Calculated properties

Crystal, Case, Functional, Remark, Isotropic ¹⁷⁷Hf hyperfine coupling a [MHz], Axial ¹⁷⁷Hf hyperfine coupling b (A∥ = a + 2b) [MHz]
m-HfO2, "Ru at an interstitial site, charge +2, spin 1, about Ci symmetry, nucleus: Hf with 7 O at 2.04 to 2.21 Å, 2.97 Å from the atom with the most spin, mean of 2 alike", r2SCAN on HSE06 geometries, hardly checked against measurements for such a metal; the ground state is unsure; the isotropic part lacks core polarization, 3.83, -0.18